DFT results

Within r2SCAN+rVV10, C5H5Cl2CuNO (P21/c) is found to have a N-site V_zz of 6.37 ×10²¹ V/m², a quadrupole asymmetry parameter for nitrogen of 0.44, an absolute value of the nuclear quadrupole coupling constant of nitrogen of 3.15 MHz, a highest pure quadrupole resonance frequency of nitrogen of 2.71 MHz, a Cu-site V_zz of -12.8 ×10²¹ V/m² and a quadrupole asymmetry parameter for copper of 0.88.
Within r2SCAN+rVV10, TcPbCl6 (C2/m, monoclinic) is found to have a Pb-site V_zz of -18.8 ×10²¹ V/m², a quadrupole asymmetry parameter for lead of 0.00, a Tc-site V_zz of -2.54 ×10²¹ V/m², a quadrupole asymmetry parameter for technetium of 0.10, an absolute value of the nuclear quadrupole coupling constant of technetium of 7.92 MHz and a highest pure quadrupole resonance frequency of technetium of 1.32 MHz.
Within r2SCAN, CoTmGe2 (Cmcm, orthorhombic) is found to have a Co-site V_zz of 0.36 ×10²¹ V/m², a quadrupole asymmetry parameter for cobalt of 0.49, an absolute value of the nuclear quadrupole coupling constant of cobalt of 3.66 MHz and a highest pure quadrupole resonance frequency of cobalt of 0.765 MHz.
K3NaCr2O8 (C2/c) was studied in r2SCAN, where its Na-site V_zz equals -0.56 ×10²¹ V/m², its quadrupole asymmetry parameter for sodium equals 0.22, its absolute value of the nuclear quadrupole coupling constant of sodium equals 1.41 MHz, its highest pure quadrupole resonance frequency of sodium equals 0.712 MHz, its Cr-site V_zz equals -1.56 ×10²¹ V/m² and its quadrupole asymmetry parameter for chromium equals 0.69.